Computed values

At the r2SCAN+U level, BaCrO<sub>7</sub>P<sub>2</sub> (P-1, no. 2) shows a formation enthalpy of -2.75 eV per atom.
At the RPA+ on HSE06's orbitals level, the nitrogen–vacancy pair moving on the carbon sublattice in CSi (4H, +2 charge state, unpaired electrons: 1) (remark: The program warned of lost_moment; this method missed its lab check) shows a diffusion barrier in the (0 0 1) plane of 4.36 eV.
According to r2SCAN, a dilute Si solute in Ti3TaN4 (Pm-3m) (remark: it replaces Ta) has a dissolution enthalpy under solute-saturated conditions of 2.07 eV and a volume change ΔV of -6.4 Å³ per solute atom.
At the r2SCAN level, the (101) surface of ZnGa2GeN4 (I-42m) (ending in half a plane of Zn over N, from the bulk band edges) shows a CBM depth below vacuum of 3.81 eV.
According to HSE06, a lanthanum vacancy (V<sub>La</sub>) in tetragonal FLaO (P4/nmm, no. 129) has a (+/0) CTL above the VBM of 1.39 eV and a (+/0) CTL below the CBM of 4.98 eV.
According to r2SCAN+rVV10, the (010) surface of Sr3Ge2As4 (P21/c) (ending in Sr2As over As) has a calculated electronic band gap of the surface of 0.93 eV.
According to r2SCAN, the (001) surface of Pd5HgSe (P4/mmm) (ending in half a plane of Se over 2 Pd) has an electron work function of 5.23 eV.
At the HSE06 level, the hydrogen–hydrogen complex (H<sub>i</sub>–H<sub>i</sub>) in zinc-blende SZn shows a pair binding energy (H<sub>i</sub> (q = +1) + H<sub>i</sub> (q = +1) -> (H<sub>i</sub>–H<sub>i</sub>) (q = +2), positive = bound) of -0.41 eV and a pair binding energy (H<sub>i</sub> (q = -1) + H<sub>i</sub> (q = +1) -> (H<sub>i</sub>–H<sub>i</sub>) (q = 0), positive = bound) of 2.63 eV.
At the r2SCAN level, the (110) surface of Fe4Ir (I4/m) (ending in Fe over Fe and Ir) shows a Fe surface-atom displacement along the outward normal, referenced to the slab center of -0.05 Å.
According to r2SCAN, the (10-11) surface of takedaite (B<sub>2</sub>Ca<sub>3</sub>O<sub>6</sub>) (top layer O, then CaBO) has a surface energy per unit area of 1.31 J/m2.
According to r2SCAN with HSE06 band edges, zinc-site lithium (Li<sub>Zn</sub>) in zinc-blende SeZn (Δμ at the growth limit of lowest defect ΔH<sub>f</sub>) has a formation energy in the +1 charge state with the Fermi level at the valence band maximum of 1.47 eV, a formation energy in the 0 charge state with the Fermi level at the valence band maximum of 1.07 eV and a formation energy in the -1 charge state with the Fermi level at the valence band maximum of 1.18 eV.
According to r2SCAN, the (10-1) surface of AgO (P21/c) (ending in O over 2 Ag) has a surface energy per unit area of 0.99 J/m2.
According to HSE06, F on O's site next to N on O's site in monoclinic HfO2 (P21/c) (remark: at or just beyond a band edge in HSE06) has a (-/2-) CTL above the VBM of 5.81 eV and a (-/2-) CTL below the CBM of -0.12 eV.
According to r2SCAN+rVV10, C<sub>12</sub>H<sub>8</sub>Hg<sub>2</sub>I<sub>4</sub>N<sub>6</sub>(11-1) surface (P-1, no. 2) (top layer H (out of CH<sub>3</sub>), then CH<sub>2</sub> (out of CH<sub>3</sub>), 2 C, CN, CH, NI (out of HgNI), C, N, N, C, HgN (out of HgNI) and I, from the bulk band edges) has an ionisation energy of 5.93 eV.
According to r2SCAN, a neutral strontium vacancy (V<sub>Sr</sub>) in N<sub>8</sub>Si<sub>5</sub>Sr<sub>2</sub> (Pmn2<sub>1</sub>, no. 31) (Wyckoff 2a, (x, y, z) = (0, 0.13, 0.37), Sr-rich chemical potentials) has an energy of formation of 5.96 eV.
At the r2SCAN level, Ca<sub>4</sub>N<sub>4</sub>Ti(001) surface (P-1, no. 2) (top layer Ca, then CaN) shows a calculated electronic band gap of the surface of 0.91 eV.
According to r2SCAN+rVV10, IrLa<sub>4</sub>SSe<sub>2</sub>(100) surface (P2/m, no. 10) (top layer SeS, then La) has an electron work function of 5.71 eV.
According to r2SCAN, AuInY<sub>2</sub>(001) surface (P4/mmm, no. 123) (top layer In, then Y) has an electron work function of 3.96 eV.
At the HSE06 level, Cl on O's site in Bi25GaO39 (P1) (site 1a at 0.16 1.0 0.71) shows a (+/-) CTL above the VBM of 2.90 eV and a (+/-) CTL below the CBM of 0.53 eV.
At the HSE06 level, rock-salt NY(100) surface (top layer NY, then NY, from the bulk band edges) shows an ionisation energy of 3.74 eV.
At the r2SCAN with HSE06 band edges level, a gallium vacancy (V<sub>Ga</sub>) in Cu<sub>2</sub>Ga<sub>2</sub>S<sub>3</sub>Te (C2, no. 5) (remark: further charges may be stable) shows a number of singly occupied orbitals in the +1 charge state of 0.00, a number of singly occupied orbitals in the -2 charge state of 1 and a number of singly occupied orbitals in the -3 charge state of 0.00.
At the DD-RSH-CAM level, selenium-site nitrogen (N<sub>Se</sub>) in kesterite BeCu<sub>2</sub>Se<sub>4</sub>Sn shows a (0/-) CTL above the VBM of 0.70 eV and a (0/-) CTL below the CBM of 0.83 eV.
At the r2SCAN level, B2 MnZn(111) surface (top layer a half-occupied layer of Mn, then Zn) shows a direction-averaged surface stress (tensile positive) of 1.1 N/m.
According to r2SCAN, the (111) surface of Bi2O2(SeO4) (Ccce) (ending in O over 2 Bi) has a calculated electronic band gap of the surface of 2.74 eV.